Computed values

When HfCp(NMe2)3 adsorbed on hydroxylated bixbyite Y2O3(111), with 3.1 bridging OH per nm² (undissociated, 0.52 molecules/nm²) is calculated with ωB97M-V//r2SCAN+rVV10 (remark: not checked against measurements; a bond of the surface opens), the adsorption energy, defined as E(adsorbate/surface) − E(surface) − E(free adsorbate) is -1.67 eV.
We ran r2SCAN+rVV10 on HfCl4 adsorbed on a full inhibitor layer of CF3COOH (bound by CF3COOH → C2OF3* + O* + ½ H2; 3.4 per nm²) on bare W(110) (1.48 nm² cell) (remark: not checked against measurements) and found that its molecular adsorption energy, E(surface + molecule) − E(surface) − E(molecule) is -1.26 eV.
We ran DFT (LDA) on Al-doped rutile TiO₂ with 2 Al replacing Ti and 1 O vacancy per 8 formula units ((001) film commensurately strained to a RuO₂ substrate, minimum-energy configuration among those examined, Cm symmetry, ideal rutile axes ordered a ≤ b) (remark: the same calculation in PBEsol on the r2SCAN+rVV10 structure missed its lab check) and found that its clamped-ion permittivity ε_∞,a is 5.75, its b-axis optical permittivity is 5.75 and its optical-frequency dielectric constant for E ∥ c is 6.57.
We ran HSE06 (partly with r2SCAN force constants) + T-matrix and Boltzmann transport on interstitial C in wurtzite AlN (space group P63mc) (charge -2, no free-carrier scattering, 1e20 defects/cm³) (remark: the same calculation in r2SCAN missed its lab check on dopants that give free carriers; the defect's scattering is probably a little low; from a small supercell, whose images affect the defect strongly) and found that its defect contribution to the mean phonon scattering rate at 2 THz is 1.6 ns⁻¹, its defect contribution to the mean phonon scattering rate at 3 THz is 9.7 ns⁻¹, its defect contribution to the mean phonon scattering rate at 4 THz is 40 ns⁻¹, its defect contribution to the mean phonon scattering rate at 6 THz is 210 ns⁻¹, its defect contribution to the mean phonon scattering rate at 8 THz is 150 ns⁻¹ and its defect contribution to the mean phonon scattering rate at 12 THz is 140 ns⁻¹.
When selenium replacing oxygen (SeO) in alpha-quartz silica (charge -1, spin 1/2, about C1 symmetry, nucleus: O with 2 Si at 1.60 to 1.69 Å, 1.69 Å from the atom with the most spin) is calculated with r2SCAN on HSE06 geometries (remark: this charge is never the stable one; in a test radical the isotropic part was over 25% off the all-electron value), the isotropic part of the ¹⁷O hyperfine tensor is -108 MHz and the anisotropic part b of the ¹⁷O hyperfine interaction (A∥ = a_iso + 2b) is -17.9 MHz.
When the gas-phase dissociative ionization e⁻ + AlH3(thf) → AlH3⁺ + THF + 2 e⁻ (thf: tetrahydrofuran) is calculated with CCSD(T)//ωB97X-D3(BJ) (remark: not checked against measurements), the thermochemical threshold at 0 K is 11.55 eV.
When BaSnO₃ perovskite ((001) film at +2% biaxial strain, space group Fmmm, pseudocubic axes a ≤ b) is calculated with DFT (PBEsol) (remark: not checked against measurements; its symmetry isn't settled), the a-axis lattice constant is 4.205 Å, the lattice parameter b is 4.205 Å, the unit-cell dimension c is 4.069 Å, the V/Z is 71.94 Å^3 and the mean metal–anion–metal bridging angle between octahedra is 173.2 deg.
When an ordered alloy with Sc on 1 of 2 Ga sites in GaN (space group P63mc) (wurtzite structure, neutral GaScN2 cell of symmetry P3m1, Sc fills whole (0001) planes) is calculated with DFT (PBEsol), the mean a-axis lattice parameter in terms of the host cell is 3.359 Å and the average c-axis length normalized to the host unit cell is 5.226 Å.
We ran ωB97X-D3(BJ) on the reactant complex of the gas-phase reaction CH3C(O)OH + Si(O)(OSiH3)3 → CH2C(O)OH + Si(OH)(OSiH3)3 (doublet; second reactant: a molecular model of a non-bridging oxygen, which is an Si-O radical; surface modeled: silica) and found that its carbon–hydrogen distance for the bond that the reaction cleaves is 1.10 Å, its Mayer bond order (MBO) of the C–H bond cleaved during the reaction is 0.96, its oxygen–hydrogen distance for the bond that the reaction forms is 4.83 Å and its Mayer bond order (MBO) of the O–H bond created during the reaction is 0.00.
We ran ωB97X-D3(BJ) on the first-order saddle point along the gas-phase silylation pathway from TaBr₅ + SiH₄ to Ta(SiH₃)Br₄ + HBr (via the spin-singlet route) and found that its magnitude of the imaginary wavenumber is 417 cm-1 and its sum of Hirshfeld atomic charges Σq over the fragment from reactant 1 is 0.04 e.
When the gas-phase reaction TiCl3(NEt2) → TiCl3(NHEt) + C2H4 is calculated with transition-state theory on PBE0-D3(BJ) (remark: not checked against measurements), the log10(k∞/s⁻¹) at 200 °C is -18.5, the log10(k∞/s⁻¹) at 300 °C is -12.8 and the log10(k∞/s⁻¹) at 400 °C is -8.8.
We ran r2SCAN on r2SCAN+rVV10 geometries on an F atom (bonded to C, and to Hf of the surface) of intact adsorbed hexafluoroacetylacetone (enol) on hydroxylated monoclinic HfO2(-111), with 2.3 terminal OH and 2.3 bridging OH per nm² (coverage 0.76 per nm²) (remark: at best metastable, as a reacted form is lower; a bond of the surface opens) and found that its ground-state partial charge on F from Bader analysis is -0.68 e, its final-state partial charge on F from Bader analysis, including the charge of the core hole is 0.03 e and its Bader electrons gained by the adsorbate upon core-hole creation (overestimates the charge transfer) is 0.12.
We ran RPBE + transition-state theory with r2SCAN vibrations on the Cu adatom on Al-terminated θ-CuAl2(211) (non-reconstructed surface, lowest-γ termination) (remark: the same calculation in r2SCAN missed its lab check on pure metals' adatoms; a lower path may exist; this ideal face wouldn't be stable in equilibrium) and found that its base-10 logarithm of the defect diffusion coefficient (cm²/s) across [1̄11] at 300 °C is -9.4.
When the aqueous cleavage of the Si-O bond of Si(OH)2F-OSi(OH)3 (a cluster model of SiO2) by H3PO4 (3 further explicit waters, etchant at 1 mol/L, an alternative to the lowest path found, associative path) is calculated with PBE0-D3(BJ)/SMD//B3LYP-D4 (remark: this method missed its lab check), the activation free energy at 25 °C (largest rise from the reactants or any earlier minimum) is 53.7 kJ mol⁻¹.
We ran r2SCAN with HSE06 band edges on bromine replacing nitrogen (BrN) in alpha-silicon nitride (space group No. 159) (Wyckoff position 6c, coordinated by 3 Si at an average distance of 1.73 Å) (remark: a charge may not be stable; the carriers may be the host's own) and found that its minimum stable charge state is -3 e.
When BCl3 adsorbed on Ru(0001), with a full layer of H in fcc hollows (coverage 0.99 per nm², intact) is calculated with r2SCAN+rVV10 (remark: not checked against measurements), the adsorption energy, defined as E(adsorbate/surface) − E(surface) − E(free adsorbate) is -0.41 eV.
When a single Cu adatom on Cu(111) with 25% of the surface-layer atoms replaced by Mg is calculated with DFT (PBEsol) (remark: the same calculation in r2SCAN+rVV10 missed its lab check on metal adatoms; the added element's arrangement is assumed), the ΔE_ads from the free atom (negative = exothermic) is -3.377 eV.
We ran r2SCAN+rVV10 on the reaction O-H* + O-MoO2Cl* → (O)2MoO2* + HCl (later ligand exchange; following O-H* + MoO2Cl2 → O-MoO2Cl* + HCl; the grafted Mo is bonded to one O of the surface) on Si(100) (2×1) dimer surface, one OH and one H per dimer, OH on the same-side atom of successive dimers (A = 1.18 nm² per surface cell) and found that its ΔE_ZPE of activation is -0.13 eV and its ZPE(separated products) − ZPE(initial state) is -0.12 eV.
We ran DFT (LDA) on antipolar o-Hf₀.₅Zr₀.₅O₂ (Pbca) with 3.12% Co cation substitution compensated by 1.56% vacancies on the O sublattice (0 GPa, Zr₁₆Hf₁₅CoO₆₃ quasirandom supercell, single configuration) (remark: not checked against measurements) and found that its smallest of the three pseudocubic lattice parameters is 4.964 Å, its pseudocubic lattice parameter b_pc, with a_pc ≤ b_pc ≤ c_pc is 5.024 Å and its longest pseudocubic lattice constant is 5.187 Å.
When gaseous InMe(nBu)⁺ (cation of: butyl(methyl)indium) is calculated with ωB97M-V//ωB97X-D3(BJ), the GS spin multiplicity is 1.
When [Ni(NH₃)₂(H₂O)₄]²⁺(aq) (octahedral triplet, two unpaired electrons) is calculated with B3LYP-D4/C-PCM with no outer waters, the r(O–H) for the most positive H is 0.971 Å, the zero-point energy correction is 458.7 kJ mol⁻¹ and the ligancy of Ni is 6.
We ran rev-vdW-DF2 on the reaction SiH3N(CH3)2* → N(CH3)2* + SiH3* on Si-terminated TiSi(210) (axes b < c < a) (remark: not checked against measurements) and found that its Δ_rE for separately adsorbed species is 0.11 eV.
We ran harmonic transition-state theory on RPBE//rev-vdW-DF2 on MoOF₄* + AlH₃* → AlH₃F* + MoOF₃* on Mo(110) (remark: a reactant or product has no intact minimum; further bonds break past the saddle) and found that its log10 of the forward rate coefficient in s⁻¹ per surface site at 200 °C, for unit coverages of the reactants is 6.4, its log10 of the forward rate coefficient in s⁻¹ per surface site at 300 °C, for unit coverages of the reactants is 7.4 and its log10 of the forward rate coefficient in s⁻¹ per surface site at 400 °C, for unit coverages of the reactants is 8.2.
We ran PBE0-D3(BJ) on the gas-phase reaction Ir(EtCp)(C2H4)2 + H2 → IrH(C2H4)2 + EtCpH (remark: not checked against measurements) and found that its enthalpy of reaction at 298 K is 189.6 kJ mol⁻¹ and its reaction entropy at 298 K and 1 bar is 82 J/(mol K).
We ran B2GP-PLYP-D3(BJ)//ωB97X-D3(BJ) on gaseous SnI2 (name: tin diiodide) (remark: not checked against measurements) and found that its vertical ionization energy is 8.79 eV, its adiabatic IE with rearrangement upon ionization is 8.65 eV and its AEA is 1.84 eV.
When the fifth transition state in the aqueous cleavage of the Si-O bond of SiF3-OSiH3 (a cluster model of SiO2) by NH2O⁻ (3 further explicit waters, etchant at 1 mol/L, associative path; at this point: Si-O breaks and H transfer) is calculated with ωB97M-V/SMD//B3LYP-D4, the Si-O Wiberg bond order (bond to the leaving group) is 0.15, the IAO charge on the central Si atom is 1.96 e and the IAO atomic charge on the departing O atom is -0.91 e.
When gaseous PH2(OtBu) (name: (tert-butoxy)phosphine) is calculated with r2SCAN-D4//ωB97X-D3(BJ) (remark: not checked against measurements), the vertical ionization energy is 9.17 eV and the IP_ad is 8.12 eV.
We ran ωB97M-V/SMD//B3LYP-D4 with no outer waters on aqueous [Ga(C6H5O7)(H2O)3] (octahedral, singlet, ligand bound by 1 alcohol O and 2 carboxyl O, protonated at carboxyl O; ligand, in any protonation state: citrate) and found that its net atomic charge of gallium from intrinsic atomic orbitals is 1.32 e, its intrinsic atomic orbital charge on the citrate ligand is -2.02 e, its mean IAO fragment charge per aquo ligand is 0.23 e and its charge of the most positive hydrogen atom in the intrinsic atomic orbital basis is 0.451 e.
When lone potassium atom on a free-standing one-layer 1T-HfS₂ membrane with one missing S atom in the top face is calculated with RPBE on r2SCAN+rVV10 geometries (remark: the same calculation in r2SCAN+rVV10 missed its lab check; a site away from the opening is lower), the adsorption energy at the most stable site, relative to the isolated atom (positive = bound) is 2.06 eV and the ΔE at the most stable site, relative to an adatom on the defect-free sheet is 0.27 eV.
When an O vacancy with added F near the interface of amorphous SiO2 on amorphous InGaZnO4 (3.1 Å into the amorphous InGaZnO4 from interface 2) is calculated with DFT (r2SCAN) (remark: one site in one model; a lower structure may be missing; not checked against measurements), the binding energy (positive if bound) relative to interstitial F 5.1 Å into the amorphous InGaZnO₄, Fermi level at the VBM of amorphous InGaZnO₄ is 1.28 eV and the binding energy of F relative to interstitial F at 5.1 Å into the amorphous InGaZnO₄, positive for bound, E_F at the a-InGaZnO₄ midgap is 2.32 eV.
We ran RPBE on r2SCAN+rVV10 geometries on lone molybdenum atom on a free-standing one-layer 1T-TiS₂ membrane with two S vacancies, one in each face and as near each other as possible (remark: not checked against measurements; the empty opening is metastable; a trap on the path costs more to leave; assumes that the spin changes freely) and found that its ΔE‡ for passage through the sheet, relative to the landing site is 1.33 eV.
We ran PBE0-D3(BJ)//ωB97X-D3(BJ) on the gas-phase dissociative ionization e⁻ + Ge(OEt)4 → Ge(OEt)3 + OEt⁺ (rearranged) + 2 e⁻ (remark: not checked against measurements) and found that its thermochemical threshold at 0 K is 10.06 eV.